Computed values

Calculations on tetragonal RuSc₂Mg [P4/mmm, #123] with HSE06 yield an elastic modulus C13 of 49.08 GPa, an elastic modulus C33 of 72.16 GPa, an elastic modulus C44 of 60.67 GPa, an isotropic Poisson ratio (VRH) of 0.239, an isotropic aggregate VP of 5.535 km/s and an aggregate shear-wave velocity VS of 3.243 km/s.

Calculations on In3PAsSb [Pm] with r²SCAN yield a minimum first-shell coordination distance d_min of Sb of 2.774 Å and a maximum distance from Sb to its first-shell neighbors of 2.812 Å.

Calculations on Co2AgS4 [Fd-3m] (at 7.5 GPa) with r²SCAN yield a N(E) within ~0.4 eV of EF of 0.441 states/eV per atom.

With SOGGA, we obtain for monoclinic In₆N₃As₂Sb [Cm, #8] a computed VBM–CBM gap of 0.00 eV.

With SevenNet-0 (machine-learned potential), we obtain for Ba2Ca2Sb2Se [I4/mmm] an elastic modulus C44 of 5.14 GPa, an isotropic Poisson ratio (VRH) of 0.309, an isotropic aggregate VP of 3.085 km/s, an aggregate shear-wave velocity VS of 1.623 km/s and an elastic-constant Debye temperature TD of 161.4 K.

Calculations on tetragonal GaAgTe₂ [I4̄2d, #122] (under biaxial strain of +0.5% in the (001) plane) with PBEsol (remark: doubtful: the gap is so narrow that the bands may be inverted) yield an electron effective mass of 0.04 m_0.

With PET-OMat-S (machine-learned potential), we obtain for orthorhombic InCo₃Mn₂ [Cmmm, #65] a V/N of 12.7 Å3/atom.

Calculations on Cs2PdF3Br [Amm2] (-2.25% biaxial strain in the (001) plane) with PBEsol yield a V/N of 25.1 Å3/atom.

With PET-MAD-S 1.6 (machine-learned potential), we obtain for monoclinic CdAuKSe₂ [P2/c, #13] a bulk modulus B0 of 22 GPa.

Calculations on ZrTaSnTe6 [Cm] with optPBE-vdW yield a heat of formation of -0.44 eV per atom.

Calculations on Mg3CdBeSeTe4 [Cm] with r²SCAN yield a lowest zone-center optical phonon frequency (negative if imaginary) of -41.85 cm-1, a mean high-frequency relative permittivity of 5.681 and a long-wavelength refractive index n∞ averaged over polarisation directions of 2.383.

Calculations on cubic SnFeRuZr [P4̄3m, #215] with SevenNet-l3i5 (machine-learned potential) yield a V/N of 16.5 Å3/atom.

Calculations on orthorhombic MnGeO₂ [Cmc2₁, #36] with rev-vdW-DF2 yield a heat of formation of -1.28 eV per atom.

Calculations on Pd7PbP2 [I4/mmm] (-1.2% biaxial strain in the (001) plane) with MS-B86bl yield a computed VBM–CBM gap of 0.00 eV.

Calculations on hexagonal Co₂Ir₃Mo [P6̄m2, #187] (in the unit cell of MoCu₃Co₂) with HLE17 yield a total magnetic moment per atom of 0.72 μ_B/atom.

With PET-OMat-S (machine-learned potential), we obtain for rhombohedral TlAgNa₂F₆ [R3, #146] (pressure: 5 GPa) a V/N of 14.3 Å3/atom.

With PET-OMat-S (machine-learned potential), we obtain for rhombohedral SnIn₂Ni₄Ca [R3̄m, #166] an elastic modulus C44 of 20.37 GPa, an isotropic Poisson ratio (VRH) of 0.358, an isotropic aggregate VP of 3.512 km/s, an aggregate shear-wave velocity VS of 1.653 km/s and an elastic-constant Debye temperature TD of 213.0 K.

With PBEsol, we obtain for tetragonal PdCo₅ [P4/mmm, #123] (+3% (110) biaxial strain, out-of-plane dimension fixed) an average distance from each atom to its closest neighbor of 2.474 Å, a minimum first-shell coordination distance d_min of Pd of 2.576 Å and a maximum distance from Pd to its first-shell neighbors of 2.706 Å.

With PBEsol, we obtain for Na4AlGa3O8 [P1] (on the lattice of Cu4AlGa3O8) an electron effective mass of 0.38 m_0.

Calculations on hexagonal PdYMg [P6₃/mmc, #194] with SCAN (remark: doubtful: it includes the strain energy of another functional's geometry) yield a heat of formation of -0.70 eV per atom.

Calculations on monoclinic ordered Hf₀.₅Zr₀.₅I₂Cl [C2, #5] (under biaxial strain of +2% in the (001) plane) with rev-vdW-DF2 yield a strain energy of 1.427 meV per atom and an average in-plane stress (σxx + σyy)/2 (tensile > 0) of 0.384 GPa.

Calculations on orthorhombic ordered Cs₂AgP₀.₅As₀.₅ [Amm2, #38] (under biaxial strain of +1.6% in the (100) plane) with HSE06 yield a maximum distance from Cs to its first-shell neighbors of 4.532 Å and an out-of-plane strain ε⊥ for the (100) orientation of -1.512 %.

With MACE-MPA-0 (machine-learned potential), we obtain for monoclinic NbScSr₂O₆ [C2/m, #12] a modulus of rigidity (Hill average) of 75.38 GPa, a Young's modulus (Voigt–Reuss–Hill average) of 192.3 GPa, an isotropic Poisson ratio (VRH) of 0.275, an isotropic aggregate VP of 6.971 km/s, an aggregate shear-wave velocity VS of 3.881 km/s and an elastic-constant Debye temperature TD of 539.4 K.

With HISS, we obtain for Zr3SiAs [Cmcm] a N(E) within ~0.2 eV of EF of 0.454 states/eV per atom.